Computed values

We ran rev-vdW-DF2 on Al(Me-amd)(CH3)2 adsorbed on Ru(10-11) (Me-amd: N,N'-dimethylacetamidinate) (remark: this method missed its lab check on binding energies; some starts fell apart, so it may be short-lived) and found that its harmonic free energy of adsorption at 10 Pa (200 °C) is -1.36 eV, its harmonic free energy of adsorption at 10 Pa (300 °C) is -0.98 eV and its harmonic free energy of adsorption at 10 Pa (400 °C) is -0.61 eV.
When F at the coincidence interface of Mo(110) with N-terminated wurtzite AlN(000-1) (substituting on the most compressed Mo site, one solute atom per 0.84 nm², matched at 6:5 surface cells, rotated by 19.5°, AlN strained by 1.4% and -0.6%) is calculated with DFT (r2SCAN) (remark: not checked against measurements; an idealized interface, with no sites tried inside the AlN; the solute relaxes over 1 Å off that site), the segregation energy from a substitutional site in bulk Mo (negative if bound) is -3.01 eV.
We ran r2SCAN+rVV10//rev-vdW-DF2 on the reaction NH3* → NH2* + H* on Ir(111) precovered with 1.2 (EtCp) per nm² (1.61 nm² cell) (remark: not checked against measurements) and found that its reaction energy (each species adsorbed separately) is 0.36 eV.
We ran r2SCAN ΔSCF on HSE06 geometries on an Al atom (bonded to 4 O at 1.74 to 1.79 Å; 3.5 Å from the defect's centre; 3.7 Å into the amorphous Al2O3 from the interface) at an O vacancy (charge +2; 5.4 Å into the amorphous Al2O3 from the interface) in a stack of amorphous Al2O3 on β-Ga2O3(-201) (remark: atoms' shifts narrowly missed their lab check; one small model of the interface; the glass has partly ordered; includes a wider rearrangement of the stack; atoms move off their sites; the frozen core made Al's shifts 12% off in test molecules) and found that its core-level Al 2p binding-energy shift (relative to the same atom without the defect) is 0.40 eV.
We ran r2SCAN-D4//ωB97X-D3(BJ) on the gas-phase dissociative electron attachment e⁻ + AlH2(SMe) → AlH2 + SMe⁻ (remark: not checked against measurements) and found that its thermochemical threshold energy at 0 K is 2.03 eV.
When an N atom (in C10H31N5Ta; bonded to H, 2 C and Ta; donating an H bond to O) of reacted Ta(NMe2)5 (turned into C10H31N5Ta (with H from the slab, on O)) on amorphous Al2O3 bearing 7.2 OH groups per square nanometer (θ = 0.45 nm⁻²) is calculated with HSE06 ΔSCF on r2SCAN+rVV10 geometries (remark: its lab check passed, but had no case like this; one small patch, and a learned potential made the glass; the surface is metastable, as it has a lower form; other products may be lower), the core-level N 1s binding energy (from the vacuum level of the adsorbate-free surface, calibrated to one measured line) is 404.61 eV.
We ran hybrid DFT (HSE06) on Pd on Hf's site in monoclinic HfO2 in P21/c (net spin 0 μB at charge 0 and 1 μB at charge -1) (remark: the host also self-traps holes; such values missed their lab check) and found that its emission width at 0 K (hole capture at charge -1) is 0.55 eV.
We ran ωB97M-V//r2SCAN+rVV10 on the reaction HfI* + 3 F* → Hf vacancy + HfF3I(g) at a top Hf atom (originally bonded to 6 F) on glassy HfF4 (A = 1.39 nm² per surface cell) (remark: not checked against measurements; one site of one small amorphous model) and found that its desorption energy of the etch product is 3.07 eV.